First-principles data

Sr3Ca2Ge2N6 (C2/m)
functional: DFT-r2SCAN
bulk modulus: 91 GPa

BiNiO3 (bismuth nickelate) (Pnma, No. 62)
functional: r2SCAN+U
bulk modulus: 138 GPa

Mn6Cu2LiTe9 (Pmmn, No. 59)
functional: DFT-r2SCAN
bulk modulus: 14 GPa

ZnNa2F4 (Pbam, No. 55)
functional: DFT-r2SCAN
bulk modulus: 62 GPa

Cu3AgO2 (R-3m, No. 166)
functional: r2SCAN+U
bulk modulus: 90 GPa

TlAu2InTe4 (I222)
functional: DFT-r2SCAN
bulk modulus: 16 GPa

Bi9K23O24 (Cm, No. 8)
functional: r2SCAN+rVV10
bulk modulus: 32 GPa

Zn2SnP2Te (I-4m2)
functional: r2SCAN+rVV10
bulk modulus: 68 GPa

NiLiAsO4 (Imma, No. 74)
functional: r2SCAN+U
bulk modulus: 148 GPa

VNbO5 (P4/n, No. 85)
functional: r2SCAN+U
bulk modulus: 42 GPa

SnO2 (tin dioxide) (I4/m, No. 87)
functional: r2SCAN+rVV10
bulk modulus: 111 GPa
measured: SnO2 (rutile, P42/mnm): bulk modulus = 211.73 GPa (298 K, isothermal, Hill average from single-crystal constants, ultrasonic pulse)

AgNa2PS4 (I-4, No. 82)
functional: DFT-r2SCAN
bulk modulus: 34 GPa

InZr4C3 (P6_3/mmc, No. 194)
functional: DFT-PBEsol
bulk modulus: 163 GPa

CdBaGeS4 (Ama2, No. 40)
functional: r2SCAN+rVV10
bulk modulus: 38 GPa

FeMn3Ge2 (Ibam, No. 72)
functional: DFT-r2SCAN
bulk modulus: 94 GPa

V7CrFe8Sb8 (F-43m)
functional: DFT-r2SCAN
bulk modulus: 70 GPa